1. α-cristobalite SiO2(101) with 4.9 single silanols per nm², reaction O-H* + SiH3(NSi2H6) → O-SiH2(NSi2H6)* + H2 (first ligand exchange), 1.63 nm² cell: r²SCAN+rVV10 (remark: not checked against measurements; includes a rearrangement after desorption) energy required to desorb the gaseous product -0.14 eV
2. (2×1)-reconstructed Si(100) carrying one H on every dimer atom, etch step (*Si)2(*SiH)SiF + HF(g) + HF(g) → (*Si)2SiF2 + *SiH2 + HF(g) (HF breaking the Si-Si dimer bond, with a second HF as the proton's relay), 1.18 nm² supercell: ωB97M-V//r²SCAN+rVV10 (remark: not checked against measurements; a better way to the gas may need less; other bonds change too; the product probably lies well above its usual form) energy change on desorption of the gaseous product 0.29 eV